calcium metavanadate (#12) by revPBE (remark: it relaxed far from the starting structure) => volume 16 Å^3/atom